Compound & Space group & Theory & Remark & B0 [GPa] \\
\hline
monoclinic Al₂AgO₃Br & No. 8 & DFT-PBEsol & - & 70 \\
tetragonal SnHg₂SiAs₄ & No. 82 & DFT-PBEsol & - & 60 \\
triclinic PbIn₂CaI₅Br & No. 1 & DFT-HSE06 & - & 15 \\
monoclinic CdSbO₂I & No. 11 & DFT-HSE06 & - & 51 \\
rhombohedral Ga₃ZnTi₂ & No. 166 & PET-MAD-S 1.6 (machine-learned potential) & - & 103 \\
cubic AlZnPtRu & No. 216 & N12 & - & 204 \\
monoclinic VCu₂LiSe₂S₂ & No. 3 & DFT-PBEsol & - & 27 \\
rhombohedral SnPb₆Te₇ & No. 166 & PET-MAD-S 1.6 (machine-learned potential) & - & 38 \\
tetragonal Zn₂TaSi & No. 123 & DFT-HSE06 & - & 142 \\
monoclinic Cd₂ZnMgS₂Se₂ & No. 6 & DFT-PBEsol & - & 58 \\
monoclinic H₂HgF₄ & No. 12 & rVV10 & - & 24 \\
tetragonal GaAsS₄ & No. 82 & PET-OMAD-S+D3(BJ) (machine-learned potential) & doubtful: it relaxed to a cell whose proportions differ from the given one's by over 8% & 31 \\